Computed values

Q: What does r2SCAN, against HSE06's band edges give for a vanadium substitutional on copper in Cu₂ZnSiSe₂S₂ (C2)?
A: The defect's donor level, below the conduction-band bottom is 0.35 eV, the defect's deepest level, from the nearer band edge is 0.35 eV, the peak of the defect's emission is 1.56 eV and the defect's classical barrier to capture is 4.12 eV.

Task: estimate the r2SCAN meta-GGA result for Y₂Co₂In (P4/mbm).
Answer: volume 20.6 Å³/atom

Q: What does HSE06 hybrid DFT give for La2Sn3O9 (P63/mmc)?
A: The volume is 15.1 Å³/atom.

Task: estimate the r2SCAN meta-GGA result for Ba(OH)₂·3H₂O (Pnma).
Answer: net magnetic moment 0.00 μB/atom